Simulation summary

[r²SCAN] B2 PdCu in Pm-3m: bulk modulus = 174 GPa
[r²SCAN] rock-salt BaTe in Fm-3m, No. 225: zinc-blende relative energy ΔE_ZB = 330 meV/atom
[r²SCAN] MnPd4Al3 in R-3m, No. 166: mass per unit volume = 8.10 g/cc, energy above the convex hull of competing phases = 19 meV/atom, cohesive energy per atom = 4.61 eV/atom, total density of states (TDOS) at E_F = 0.32 per eV per atom
[r²SCAN] TiSe in P-6m2: shear modulus of elasticity = 85.8 GPa, Young's modulus = 209 GPa